r2SCAN meta-GGA gives BaErAgS3 (space group C2/m) an electrons per atom (filled shells, Ag 4d) of 9.9, a band centre from the valence band top (filled shells, Ag 4d) of -3.33 eV, an electrons per atom (filled shells, Ba 5p) of 6.0, a band centre from the valence band top (filled shells, Ba 5p) of -12.56 eV, an electrons per atom (filled shells, Er 5d) of 1.8 and an electrons per atom (filled shells, S 3p) of 5.0.
r2SCAN meta-GGA gives HfFeAl (space group Imma) a states at Fermi level with spin-orbit coupling of 0.54 per eV per atom and a cohesive energy with spin-orbit coupling of 5.13 eV/atom.
r2SCAN meta-GGA predicts that Ca4YAg5 (space group P4/mmm) has a bulk modulus of 44 GPa.
r2SCAN+rVV10 gives the 119Sn Mössbauer spectrum of Pb3Sn4S8 (space group C2/m) a mean isomer shift against CaSnO3 or SnO2 of 3.20 mm/s.
r2SCAN meta-GGA gives La4Rh3Si (space group Pmm2) a permittivity at 633 nm (ε1) of -0.03 and a permittivity at 633 nm (ε2) of 25.
HSE06 hybrid DFT predicts that CuGeSe3 (space group C2/m) has a calculated band gap of 0.00 eV.
r2SCAN+rVV10 predicts that Ag4GaTe5 (space group I4/m) has a states at the Fermi level of 0.48 per eV per atom.
r2SCAN+rVV10 predicts that C10H8N2 (space group P21/c) has a nearest neighbours (C–H) of 1.08 Å, a nearest neighbours (C–N) of 1.17 Å and a nearest neighbours (C–C) of 1.39 Å.
r2SCAN+rVV10 gives Sn2Te3 (space group Pnma) a mean electron effective mass of 0.61 m_e.
r2SCAN+rVV10 predicts that C14H14N2NiO5S2 (space group P-1) has a mean spins with what they induce (Ni) of 2 μB.
r2SCAN meta-GGA gives ScCu2Zn10 (space group Fmmm) an elastic constant (C44) of 79.0 GPa, an elastic constant (C55) of 43.9 GPa and an elastic constant (C66) of 52.1 GPa.
r2SCAN+rVV10 gives Tl2SbF5 (space group Cmcm) an electron mass within layers of 0.41 m_e, an electron density of states mass of 0.70 m_e, an effective density of conduction states at 300 K of 1.5e+19 per cm³, a distance to the next conduction band of 0.14 eV, a hole mass of 1.9 m_e and a hole mass within layers of 1.6 m_e.
r2SCAN meta-GGA predicts that Y2AlSnC (space group P4/mmm) has a states at Fermi level with spin-orbit coupling of 0.49 per eV per atom.
r2SCAN meta-GGA predicts that AgAu2Al2 (space group P4/mbm) has an interband ε2 (0.5 eV) of 53, an interband ε2 (0.75 eV) of 48, an interband ε2 (1 eV) of 51, an interband ε2 (1.25 eV) of 49, an interband ε2 (1.5 eV) of 43 and an interband ε2 (2 eV) of 19.
r2SCAN meta-GGA predicts that Ca2LaCu4Ga2 (space group C2/m) has a shear modulus of 28.8 GPa, a Young's modulus of 75.3 GPa, a Poisson ratio of 0.31, a density of 5.63 g/cm³, a hydrostatic bulk modulus of 65.1 GPa and a universal anisotropy index of 0.69.
r2SCAN meta-GGA predicts that CaAuIn (space group P-6m2) has a quadrupole coupling size (In) of 359 MHz and a highest NQR line (In) of 59.8 MHz.